{"formula": "CaAg2", "sg": "P6/mmm", "xc": "r2SCAN", "principal EFG component Vzz at the Ca site [×10²¹ V/m²]": -0.22, "(Vxx − Vyy)/Vzz at the Ca site": 0.00, "Ca NQCC (absolute value) [MHz]": 0.221, "highest Ca NQR frequency [MHz]": 0.047, "principal EFG component Vzz at the Ag site [×10²¹ V/m²]": 7.31, "(Vxx − Vyy)/Vzz at the Ag site": 0.00}
{"formula": "Ga₂HgCaCl₈", "sg": "R3̄, #148", "xc": "r2SCAN+rVV10", "volume per atom [Å³ per atom]": 27.1}
{"formula": "AgYF₄", "sg": "I4₁md, #109", "xc": "r2SCAN", "enthalpy of formation [eV per atom]": -3.25}
{"formula": "Ir₅Ru₂Mn", "sg": "I4/mmm, #139", "xc": "r2SCAN", "enthalpy of formation [eV per atom]": -0.14}
{"formula": "ZrS₂", "sg": "P6₃mc, #186", "xc": "r2SCAN+rVV10", "conduction-band density-of-states effective mass [mₑ]": 3.9, "electron effective density of states (Nc) at 300 K [cm⁻³]": 2e+20, "energy separation between the two lowest conduction bands [eV]": 0.00, "hole eff. mass [mₑ]": 0.88, "hole density-of-states effective mass [mₑ]": 3.1, "valence-band effective DOS at 300 K [cm⁻³]": 1.4e+20}
{"formula": "Fe₂CaSrAs₂F₂", "sg": "P4mm, #99", "xc": "r2SCAN", "average volume of strontium atoms by Bader partitioning [Å3]": 16.9, "average volume of calcium atoms by Bader partitioning [Å3]": 12.7, "average volume of iron atoms by Bader partitioning [Å3]": 13.3, "average volume of arsenic atoms by Bader partitioning [Å3]": 27.8, "average volume of fluorine atoms by Bader partitioning [Å3]": 13.7}
{"formula": "C₇H₆Cu₂I₂N₂", "sg": "P2₁/c, #14", "xc": "r2SCAN+rVV10", "1s-projected electron count per H site in the occupied bands": 0.6, "centroid of the occupied H 1s PDOS (E_VBM = 0) [eV]": -7.01, "5p-projected electron count per I site in the occupied bands": 5.4, "centroid of the occupied I 5p PDOS (E_VBM = 0) [eV]": -3.27}
{"formula": "Al₅Ni", "sg": "P4/mmm, #123", "xc": "r2SCAN", "reflectivity at 450 nm [%]": 82, "reflectivity at 550 nm [%]": 82, "reflectivity at 633 nm [%]": 79, "reflectivity at 650 nm [%]": 79}
{"formula": "AlFe₅Mo₂B₂", "sg": "P4/mbm, #127", "xc": "r2SCAN", "maximum sphere-projected spin moment [μ_B]": 1.14}
{"formula": "HfMg₂Sc₅", "sg": "I4/mmm, #139", "xc": "r2SCAN", "bare plasma frequency ωpl [eV]": 2.55, "root mean square (RMS) electron velocity on the Fermi surface [×10⁵ m/s]": 2.55, "product of electrical resistivity ρ and carrier mean free path λ [×10⁻¹⁶ Ω m²]": 21.7, "lowest Drude plasma frequency [eV]": 1.79, "maximum plasma frequency [eV]": 2.86, "best-axis ρλ [×10⁻¹⁶ Ω m²]": 17.4}
{"formula": "Sn₂Cs₂O₃", "sg": "Pnma, #62", "xc": "r2SCAN+rVV10", "conduction-band density-of-states effective mass [mₑ]": 5.7, "electron effective density of states (Nc) at 300 K [cm⁻³]": 3.4e+20, "energy separation between the two lowest conduction bands [eV]": 0.00, "hole eff. mass [mₑ]": 3.5, "hole density-of-states effective mass [mₑ]": 6.9, "valence-band effective DOS at 300 K [cm⁻³]": 4.5e+20}
{"formula": "Tl₃TaPo₄", "sg": "I4̄3m, #217", "xc": "HSE06", "computed E_gap [eV]": 1.55}